Simulation summary

formula  space group  expt.  method  remark  ΔE$_f$ [eV per atom]
NbLuSe$_4$  C2/c, #15  -  PET-OMat-S (machine-learned potential)  -  -1.02
InPd$_2$W  P4/mmm, #123  -  PET-MAD-S 1.6 (machine-learned potential)  -  -0.12
SnInI$_2$Br  Cm, #8  -  HSE  -  -0.67
ordered PbZnSe$_{1.5}$Te$_{0.5}$  R3m, #160  -  WC  doubtful: it includes the strain energy of another functional's geometry  -0.36
Ba$_3$SeTe$_2$  P-3m1, #164  -  MS0  -  -2.06
Cu2ZnIn2Se3S2  Cm  -  GGA-PBEsol  -  -0.50
LuBaTe$_2$  R-3m, #166  -  MACE-MPA-0 (machine-learned potential)  -  -1.47
RhIrMo$_2$  P4/mmm, #123  -  LDA  -  -0.27
TaSrO$_3$  P4/mbm, #127  -  HSE  -  -2.90
MoGaO$_4$F  P4/nmm, #129  -  r²SCAN+D3(BJ)-ATM  -  -2.23
Ba$_2$TeI$_2$  R-3m, #166  -  optB88-vdW  -  -2.05
ordered LaAl$_{0.5}$Ga$_{0.5}$  Amm2, #38  -  MS0  -  -0.52
NiSi  Immm, #71  NiSi (Pnma): formation enthalpy = -89.6 kJ/mol, or -0.464 eV/atom (298 K)  HSE  doubtful: it relaxed to a cell whose proportions differ from the given one's by over 8%  -0.36
Sn$_2$Cu$_4$Ti$_3$  P-62m, #189  -  GGA-PBEsol  -  -0.17
Hf$_3$S$_3$Se$_2$Te  P3m1, #156  -  vdW-DF3-opt2  -  -1.45
InIr$_2$Mg  P4/mmm, #123  -  vdW-DF2  -  -0.26
ordered AuSn$_{0.5}$Ge$_{0.5}$Br$_3$  R-3, #148  -  GGA-PBEsol  -  -0.44
AuCsS$_3$  C2/c, #15  -  RPA@r²SCAN  -  -0.62
ordered Sn$_{0.5}$Si$_{0.25}$Ge$_{0.25}$O$_2$  I-4m2, #119  -  r²SCAN  -  -1.99
ZrSrSeO$_6$  P312, #149  -  MACE-MPA-0 (machine-learned potential)  -  -2.24
Y3Cu2Al  P4/mmm  -  r²SCAN  -  -0.32
ordered Ga$_{0.5}$Al$_{1.5}$NSb  Cmm2, #35  -  MACE-MPA-0 (machine-learned potential)  -  -0.41
Ga$_5$C$_3$N  P6$_3$mc, #186  -  LDA  doubtful: it includes the strain energy of another functional's geometry  0.30
Pb2TeBr2  R-3m  -  rVV10  -  -0.85